Task: estimate the PBE result for NiCu [Pm-3m] (remark: doubtful).
Answer: mean density of states in a window of roughly ±0.2 eV centred on EF 1.228 states/eV per atom and spin polarization ratio near the Fermi energy -40.37 %

Q: What does PBE give for ordered Ta0.5Nb0.5As0.5P0.5 [Imm2, No. 44] (+2.4% biaxial strain in the (001) plane, other dimensions held)?
A: The mean density of states in a window of roughly ±0.2 eV centred on EF is 0.192 states/eV per atom, the total energy per atom referenced to zero strain is 25.32 meV per atom and the average in-plane stress (tensile positive) is 9.739 GPa.